polar o-HfO₂ co-doped on the cation sublattice with Al (6.25%) and Nb (6.25%), (001) film at 0% biaxial strain, one quasi-random Hf28Al2Nb2O64 cell, uniform polarization reversal with oxygen crossing the cation planes, through Pbcm by HSE06 on r2SCAN+rVV10 geometries (remark: not checked against measurements) => polarization reversal barrier 189.0 meV per formula unit
Langmuir–Hinshelwood reaction Ir(CH₂CHCH₂)(CO)₃* + H* → Ir(CO)₃* + CH₃CHCH₂* on the Si termination of IrSi(011) (axis convention b < a < c) by RPBE//rev-vdW-DF2 (remark: a lower path, on which other bonds change too, may exist; a much lower path may exist) => activation energy Ea (reference: reactants adsorbed separately) 0.95 eV
initially bare monoclinic HfO2(-111), then modified (O replaced by 2 Br: 3.1 per nm²), recoil ejection of HfBr from the surface, kick along the outward normal to the group HfBr as a whole with ligands that it shared with its neighbours, which has 4 Hf-O, 1 Hf-Br and 1 Br-Hf bonds to the surface and whose Hf lies 2.50 Å below the highest atom, 1.31 nm² cell at 0 K, one trajectory after a recoil of 27.44 eV, the departing fragment being the kicked atoms with any ligands that hung on them, less any that have broken away by r2SCAN molecular dynamics => departing fragment's kinetic energy normal to the surface at 101.82 fs 7.66 eV, departing fragment's kinetic energy normal to the surface at 123.02 fs 5.86 eV, departing fragment's kinetic energy normal to the surface at 148.61 fs 4.60 eV, departing fragment's kinetic energy normal to the surface at 177.53 fs 3.51 eV, departing fragment's kinetic energy normal to the surface at 210.26 fs 3.35 eV, departing fragment's kinetic energy normal to the surface at 239.96 fs 3.16 eV
orthorhombic NiSi in Pnma, suspended (100)-oriented film, 1.28 nm in thickness,, 20 atomic layers, both faces Si-terminated and cut 0.87 Å above the next Ni layer, with 5.4 F atoms/nm² adsorbed in an ordered layer on the top face, 300 K, current along [001] by DFT-r2SCAN (remark: not checked against measurements) => ballistic Landauer conductance per width 5.31 G₀/nm, area-normalized ballistic conductance 0.322 ×10¹⁵ S/m², conductance per unit cross section relative to bulk in the ballistic limit 0.640, ratio of electrical conductivity to that of the bulk for a common constant relaxation time 0.269, ballistic conductance relative to the clean film along the same crystal direction 0.843